Calculated properties

r2SCAN+rVV10 run on (100) face of cubic TaN carrying 2.6 adsorbed oxygen atoms per nm², with no adsorbates beforehand, in-plane supercell area: 0.77 nm2 (remark: a rebuilt layer, which a real surface needn't reach; from a provisional projection; r2SCAN+rVV10's magnetism here may be an artefact; the starting surface has a lower form) finished: mean O-Ta ICOHP (added O bonded to 1 Ta) = -12.72 eV, mean O-Ta bond order ICOBI (added O bonded to 1 Ta) = 2.03